With r2SCAN+D3(BJ), we obtain for Pd₃TaTeSe₇ [Pm] (uniaxial [001] strain of -2.4%) an a-axis lattice constant of 5.619 Å, a unit cell dimension b of 3.681 Å, a cell parameter along the c axis of 12.58 Å, a ρ_calc of 7.540 g/cm3, an average nearest-neighbor distance of 2.514 Å and a shortest center-to-vertex distance in the Pd coordination polyhedron of 2.472 Å. With r2SCAN+D3(BJ)-ATM, we obtain for RhIn2 [Fm-3m] a DOS within ~0.4 eV of EF of 0.473 states/eV per atom. Calculations on BaSnZrTiO₆ [P4mm] (biaxially strained by -1.5% in the (001) plane) with DFT-r2SCAN yield a strain perpendicular to the (001) plane of 2.972 %. With DFT-PBEsol, we obtain for Pd₃Pb₄ [R3̄m] a DOS within ~0.2 eV of EF of 0.424 states/eV per atom. Calculations on PdRh₃Ni₄As₂P₂ [Pmm2] with DFT-PBEsol yield a volume per atom of 12.5 Å3/atom. Calculations on fluorite-type AuGa₂ with DFT-PBEsol yield a DOS within ~0.2 eV of EF of 0.309 states/eV per atom, a ⟨vF⟩ of 11.19 10⁵ m/s, a shear modulus (VRH average) of 19.02 GPa, an aggregate Young's modulus Y (VRH) of 53.21 GPa, a single-crystal elastic constant C11 of 102.7 GPa and a single-crystal elastic constant C12 of 79.48 GPa. With TASK, we obtain for Mg₅Zr₄ [I4/mmm] (biaxially strained by +1% in the (110) plane) a DOS within ~0.2 eV of EF of 0.507 states/eV per atom. Calculations on Zr₂ZnAl [P4/mmm] with DFT (LDA) yield a single-crystal elastic constant C13 of 99.38 GPa, a single-crystal elastic constant C33 of 169.4 GPa, a single-crystal elastic constant C44 of 99.29 GPa, a Poisson's ratio from the Hill-averaged bulk and shear moduli of 0.319, a longitudinal sound speed in the polycrystalline material of 5.383 km/s and a shear sound speed (polycrystalline) of 2.775 km/s. Calculations on Al₄NPSb₂ [R3m] with PET-MAD-S 1.6 (machine-learned potential) yield a volume per atom of 21.9 Å3/atom. Calculations on Ni₆RhCo [P4/mmm] with DFT-PBEsol yield a magnetization M of 0.81 μB per atom. With TPSSh, we obtain for InGa2NAsP [Pm] (Pm order with 56% unlike pairs) (remark: doubtful: it includes the strain energy of another functional's geometry) an energy difference ΔE with respect to the Pm arrangement having 67% dissimilar-atom pairs of -1.398 meV atom⁻¹. With r2SCAN+D3(BJ), we obtain for WHfS₂Te₂ [P3̄m1] (pressurized to 3 GPa) a (V − V0)/V0 of -5.455 %. With DFT-HSE06, we obtain for Pb₂GeBr₆ [R3̄m] an electron effective mass m* of 0.51 m_0. Calculations on Pb₆SSe₃Te₂ [P3m1] with DFT (LDA) (remark: doubtful: it includes the strain energy of another functional's geometry) yield a ΔHf of -0.47 eV atom⁻¹. With DFT-r2SCAN, we obtain for Ti2TaSn [P42/mmc] (+1% biaxial strain in the (001) plane) a DOS within ~0.2 eV of EF of 1.565 states/eV per atom, an E_strain of 3.112 meV atom⁻¹ and an average in-plane stress (σxx + σyy)/2 (tensile > 0) of 2.576 GPa. Calculations on SrCa₂Cu₉ [R3̄m] (biaxially strained by -3% in the (0001) plane) with PET-OMat-S (machine-learned potential) yield a volume per atom of 16.2 Å3/atom.